| compound | space group | theory | crystal density [g/cm3] | energy relative to competing phases [meV atom⁻¹] | cohesive energy [eV/atom] | Fermi-level density of states [per eV per atom] |
|---|---|---|---|---|---|---|
| Zr6C5O | C2/m | r2SCAN meta-GGA | 6.68 | -21 | 7.63 | 0.21 |